DFT results

We ran optB88-vdW//rev-vdW-DF2 on SiICH2CHCH2_ad → CH2CHCH2_ad + SiI_ad on NiSi(010) (Ni/Si-term., b < a < c) (remark: not checked against measurements) and found that its reaction energy relative to isolated adsorbed species, without coadsorbate interactions is 0.04 eV.
We ran rev-vdW-DF2//r2SCAN+rVV10 on the reaction SnCl4(g) + H* → SnCl3* + HCl(g) (exchange with a surface group; the two bonds swap partners) at a surface Sn atom next to Ge on H-terminated Ge(001)-(2×1) (periodic surface cell, 2.56 nm²) (remark: not checked against measurements) and found that its activation energy with respect to the adsorbed reactant is 0.97 eV, its transition state energy with respect to the isolated reactants is 0.60 eV, its E_a,rev (from adsorbed products) is 1.50 eV and its overall energy barrier including desorption (largest rise from any state to a later one) is 0.97 eV.
When an ordered monolayer of the sulfonic acid C12H26O3S (R-SO3H → RSO3* + H*, R = dodecyl, H* on a surface anion) on bare β-Ga2O3(010) (2.91 molecules per nm², 2 per cell) is calculated with rev-vdW-DF2 (remark: not checked against measurements; the uncoated surface has a lower, rebuilt form), the grafting energy per molecule from the vapour onto the ungrafted surface (favourable when negative) is -3.77 eV and the SAM formation energy per area vs the unfunctionalized surface and gas-phase precursor (favorable when negative) is -11.0 eV/nm².
When the Ga-vacancy pair (Ga_Mg–V_O) in magnesium oxide (spin-1/2 center with net charge 0 and nearly C4v symmetry) is calculated with HSE06 hybrid DFT, the total spin population on the Ga atoms is 0.24 electrons, the total spin population on the Mg atoms is 0.42 electrons and the total spin population on the O atoms is 0.34 electrons.
When the reaction Si3H8* → SiH3SiH2SiH2* + H* on Ru/Si-terminated CsCl-type RuSi(110) precovered with 3.1 PF3 per nm² (0.97 nm² cell) is calculated with r2SCAN+rVV10//rev-vdW-DF2 (remark: the same calculation in rev-vdW-DF2 missed its lab check on clean surfaces' barriers; an adsorbate has partly split; it may split as it lands; the top lies below the separated reactants or products), the activation energy (E_a) relative to the adsorbed reactant state is -0.06 eV.
When the band of the bend of NH bonded to three Ta (the 3rd highest in wavenumber of 3 such; 11 modes per cell) on θ-TaN(0001), with a full layer of NH in the places of the next N (supercell cross-section 0.9 nm²) is calculated with r2SCAN+rVV10 (remark: such values missed their lab check in r2SCAN+rVV10; an idealized termination), the intensity-weighted mean harmonic frequency is 619 cm⁻¹ and the harmonic frequency of the deuterated isotopologue (D replacing H) is 493 cm⁻¹.
We ran HSE06 hybrid DFT on B on Sb's site in stibnite Sb2S3 in Pnma (on the 4c site with 6 S neighbours at a mean 2.84 Å) and found that its nearest-neighbour B–S distance, charge state 0 is 1.83 Å, its B off-site displacement, q = 0 is 1.14 Å, its nearest-neighbour B–S distance, charge state -2 is 1.78 Å and its B off-site displacement, q = -2 is 1.39 Å.
We ran r2SCAN+rVV10 with PBEsol's Born charges and ε∞ on a perovskite cell of 8 SrTiO3 units with co-substitution of 2 Sr by Na and 2 Ti by Ta (one SQS model, zero stress, Cm phase, pseudocubic setting a ≤ b ≤ c, monodomain state at 0 K, mechanically clamped) (remark: this method missed its lab check; a very soft mode makes the permittivity uncertain along one axis; the cell is polar, so this may be a frozen ferroelectric's response; its force constants are noisier than usual; omits the quantum motion that keeps real SrTiO3 non-polar) and found that its average total (electronic + ionic) dielectric constant is 90.5, its ε_s along a is 66.2, its static relative permittivity along the b axis is 103 and its static dielectric constant along c is 103.
When the loss of one H atom from adsorbed Ir(CH2CHCH2)3 to the Ir(100) surface, leaving Ir(CH2CHCH2)2(CH2CHCH)* and H* is calculated with rev-vdW-DF2, the C–H distance in the transition state, breaking bond is 1.47 Å, the magnitude of the TS imaginary frequency with the slab atoms held fixed is 712 cm⁻¹, the transition-state net Bader charge of the adsorbate is 0.10 e and the ZPE correction to the forward barrier is -0.16 eV.
When Pt migration by the vacancy mechanism in Mo3Al in Pm-3n (on Mo's site, paired with a vacancy of Mo) is calculated with r2SCAN meta-GGA, the net atomic charge of Pt from Bader analysis, lowest-energy state is -1.83 e, the magnetic moment of Pt in the lowest-energy state is 0 μB, the ΔV_rel (ground state) is -5.0 Å^3, the closest Pt-Al contact in the lowest-energy structure is 2.61 Å and the closest Pt-Mo contact in the lowest-energy structure is 2.64 Å.
We ran ωB97M-V/SMD//B3LYP-D4 on the third transition state for In–As bond cleavage in In(OH)2(H2O)-AsH2 (InAs cluster model) by HF in water (3 further explicit waters, etchant at 1 mol/L, a path on which the metal first binds the new group; at this point: In-As breaks) and found that its In(central)–As(leaving) Wiberg index is 0.10.
When a Zn atom (bonded to 3 O; to 4 O without the defect; 1.71 Å from the defect) at an O vacancy (charge 0; the missing O was bonded to 2 In and 1 Zn; nearest metals Zn at 1.7 Å, In at 2.1 Å, In at 2.5 Å, Zn at 2.7 Å and In at 3.0 Å) in amorphous In-Zn oxide (In:Zn = 5:1) is calculated with r2SCAN meta-GGA (remark: such values missed their lab check; a learned potential made the glass; it may ionize in a larger cell; the sign means little, as η is near 1), the ⁶⁷Zn quadrupolar coupling constant C_Q is -8.9 MHz and the EFG tensor asymmetry is 0.94.